Zr4O2SbS (space group P-6m2), +2.25% shear strain between [0001] and [1-100] by DFT-HSE06 → D(E) averaged from about 0.2 eV below to about 0.2 eV above EF 0.362 states/eV per atom, E_strain 2.023 meV atom⁻¹, τ 1.828 GPa
InZnNi6 (space group P-6m2, #187), no spin by DFT-r2SCAN → a-axis length 5.164 Å, cell parameter along the c axis 4.116 Å, density 9.298 g/cm³, avg. NN distance rNN 2.493 Å
FePTe (space group P21/c) by DFT-HSE06 → average nearest-neighbor distance at the 4-coordinate P site 2.303 Å
TiGeO4 (space group I-4, #82), -0.75% biaxial strain in the (001) plane by rigid-ion Morse (force field) (remark: doubtful) → E_strain 0.589 meV atom⁻¹, ⟨σ∥⟩ (tension positive) -0.573 GPa
NbCoCu4 (space group F-43m), +3% biaxial strain in the (001) plane by DFT-HSE06 → calculated bandgap 0.0 eV
HgFe (space group P4/mmm) by LDA+SOC (remark: not the ground state) → D(E) averaged from about 0.4 eV below to about 0.4 eV above EF 1.762 states/eV per atom, maximum local spin moment 2.496 μ_B, largest absolute orbital contribution to an atom's magnetic moment 0.146 μ_B
ReTa2S6 (space group Cm, #8) by rev-vdW-DF2 → D(E) averaged from about 0.2 eV below to about 0.2 eV above EF 0.378 states/eV per atom
NaPrRuH6 (space group F-43m) by DFT-r2SCAN → spectral reflectance at 589 nm 17.24 %, index of refraction n for 589 nm light 2.420, extinction coefficient κ (λ = 589 nm) 0.027, index of refraction n for 193 nm light 1.874, extinction coefficient κ (λ = 193 nm) 1.916
Sn2Ti3N5 (space group C2/m, #12), -3% biaxial strain in the (010) plane by DFT-HSE06 → calculated bandgap 0.0 eV
NiAlF6 (space group R-3) by DFT-r2SCAN → maximum local spin moment 2.213 μ_B
2H-YCuO2 (space group P63/mmc), -3% biaxial strain in the (0001) plane by evGW0@r²SCAN → strong optical absorption onset E_onset at 10 μm⁻¹ 4.462 eV, spectral reflectance at 589 nm 12.30 %, index of refraction n for 589 nm light 2.080, extinction coefficient κ (λ = 589 nm) 0.000, index of refraction n for 193 nm light 1.825, extinction coefficient κ (λ = 193 nm) 0.699
InCaI3 (space group P21/m, #11) by rVV10 (remark: without LO-TO splitting) → ω_max(Γ) 193 cm^-1